Calculated properties

Within r²SCAN, Y₃CuAl₃ (C2/m, no. 12) is found to have a mean Bader charge (Y) of 1.52 e, a mean Bader charge (Cu) of -1.82 e and a mean Bader charge (Al) of -0.91 e.